{"formula": "2H-MoTe2", "case": "Ag incorporated on the Mo sublattice", "xc": "r2SCAN+rVV10", "remark": "this charge state isn't settled", "Bader charge of the Ag atom (defect charge +2) [e]": 0.03}
{"formula": "zinc-blende InP", "sg": "F-43m", "case": "P on In's site, charge +1, spin 1/2, about C3v symmetry, nucleus: In with 4 P at 2.56 Å, 6.46 Å from the atom with the most spin, mean of 3 alike", "xc": "r2SCAN on HSE06 geometries", "remark": "its structure isn't quite that of the measured centre", "net spin on the atom (in its Voronoi cell) [electrons]": 0.006}